Computed values

crystal	symmetry	theory	remark	result	measured
HfTiN2Br2	No. 10	MGGAC	-	directional harmonic mean hole mass ⟨1/mh*⟩⁻¹ 1.124 m_0	-
SrCaCdTeO6	Cm	HLE16	doubtful	directional harmonic mean hole mass ⟨1/mh*⟩⁻¹ 3.173 m_0	-
cubic Rb2TeBr6	-	r2SCAN	-	directional harmonic mean hole mass ⟨1/mh*⟩⁻¹ 1.565 m_0	-
CsMgCuSe2	No. 67	MS-B86bl	doubtful	directional harmonic mean hole mass ⟨1/mh*⟩⁻¹ 1.259 m_0	-
Pb3ZnS3Te	No. 160	PBEsol	-	directional harmonic mean hole mass ⟨1/mh*⟩⁻¹ 0.399 m_0; modulus of rigidity (Hill average) 13.68 GPa; E_Hill 36.54 GPa; second-order elastic constant C11 75.65 GPa; second-order elastic constant C12 48.96 GPa	-
KNa4CuO2Se	No. 123	r2SCAN+rVV10	-	directional harmonic mean hole mass ⟨1/mh*⟩⁻¹ 2.041 m_0	-
Bi3SbS4Te2	No. 6	optB86b-vdW	doubtful	directional harmonic mean hole mass ⟨1/mh*⟩⁻¹ 0.814 m_0	-
CsClF6	No. 166	r2SCAN+rVV10	doubtful	directional harmonic mean hole mass ⟨1/mh*⟩⁻¹ 5.822 m_0	-
Cd3HgSSeTe2	Cm	r2SCAN	-	directional harmonic mean hole mass ⟨1/mh*⟩⁻¹ 0.164 m_0; highest Gamma-point phonon wavenumber of the calculated cell 246.0 cm⁻¹; formation energy referenced to the P-42m phases of Cd4SSeTe2 and Hg4SSeTe2 2.294 meV atom⁻¹	-
LaScF6	No. 225	BEEF-vdW	doubtful	directional harmonic mean hole mass ⟨1/mh*⟩⁻¹ 5.953 m_0	-
Y2S2BrI	No. 25	MVS	doubtful	directional harmonic mean hole mass ⟨1/mh*⟩⁻¹ 0.658 m_0	-
BaAsBS4	No. 12	WC	doubtful	directional harmonic mean hole mass ⟨1/mh*⟩⁻¹ 1.355 m_0	-
In4GaAl3P8	No. 115	PBEsol	-	directional harmonic mean hole mass ⟨1/mh*⟩⁻¹ 0.231 m_0; modulus of rigidity (Hill average) 38.57 GPa; E_Hill 99.02 GPa; second-order elastic constant C11 136.5 GPa; second-order elastic constant C12 34.31 GPa	-
CsNO2	Amm2	HSEsol	doubtful	directional harmonic mean hole mass ⟨1/mh*⟩⁻¹ 2.463 m_0	-
Ag2CuPSe4	No. 82	MS-PBEl	-	directional harmonic mean hole mass ⟨1/mh*⟩⁻¹ 0.213 m_0	-
Cd2Pb2SeS3	C2	PBEsol	doubtful: the gap is so narrow that the bands may be inverted	directional harmonic mean hole mass ⟨1/mh*⟩⁻¹ 0.330 m_0	-
GaAl3P3Sb	P3m1	TASK	-	directional harmonic mean hole mass ⟨1/mh*⟩⁻¹ 0.293 m_0	-
Mg4HgO5	No. 87	LDA	doubtful	directional harmonic mean hole mass ⟨1/mh*⟩⁻¹ 1.856 m_0	-
Ba2AuAs	No. 166	PBEsol	doubtful	directional harmonic mean hole mass ⟨1/mh*⟩⁻¹ 0.701 m_0	-
ScGe2SbTe5	No. 8	r2SCAN	-	directional harmonic mean hole mass ⟨1/mh*⟩⁻¹ 0.251 m_0	-
BaPbTe2	No. 160	AK13	-	directional harmonic mean hole mass ⟨1/mh*⟩⁻¹ 0.808 m_0	-
KHg2InSe4	No. 23	LDA	doubtful: it relaxed to a cell whose proportions differ from the given one's by over 8%	directional harmonic mean hole mass ⟨1/mh*⟩⁻¹ 0.535 m_0	-
NaLiCd3O4	No. 8	r2SCAN	doubtful	directional harmonic mean hole mass ⟨1/mh*⟩⁻¹ 0.844 m_0	-
Ag2CdSiTe4	No. 121	r2SCAN+SOC	-	directional harmonic mean hole mass ⟨1/mh*⟩⁻¹ 0.145 m_0	-
CaMgS2	P4/mmm	rMGGAC	-	directional harmonic mean hole mass ⟨1/mh*⟩⁻¹ 0.572 m_0	-
YAlO2S	No. 99	LAK	doubtful	directional harmonic mean hole mass ⟨1/mh*⟩⁻¹ 0.861 m_0	-
Ag2CdSiSeTe3	No. 8	PBEsol	doubtful: the gap is so narrow that the bands may be inverted	directional harmonic mean hole mass ⟨1/mh*⟩⁻¹ 0.283 m_0	-
RbKCdO2	No. 107	PBEsol	-	directional harmonic mean hole mass ⟨1/mh*⟩⁻¹ 1.984 m_0; modulus of rigidity (Hill average) 12.91 GPa; E_Hill 33.80 GPa; second-order elastic constant C11 38.91 GPa; second-order elastic constant C12 15.95 GPa	-
Ca3Al2O6	No. 139	vdW-DF2	-	directional harmonic mean hole mass ⟨1/mh*⟩⁻¹ 1.119 m_0; modulus of rigidity (Hill average) 62.64 GPa; E_Hill 162.2 GPa; second-order elastic constant C11 190.0 GPa; second-order elastic constant C12 159.6 GPa	Ca3Al2O6 (Pa-3): Young's modulus 145 GPa
InGaAl2Sb4	No. 38	TASK	-	directional harmonic mean hole mass ⟨1/mh*⟩⁻¹ 0.160 m_0	-
TlCdInI6	P312	LDA	doubtful: it relaxed to a cell whose proportions differ from the given one's by over 8%	directional harmonic mean hole mass ⟨1/mh*⟩⁻¹ 0.845 m_0; highest Gamma-point phonon wavenumber of the calculated cell 150.0 cm⁻¹	-
AsGaO2S	No. 99	r2SCAN+rVV10	-	directional harmonic mean hole mass ⟨1/mh*⟩⁻¹ 0.560 m_0	-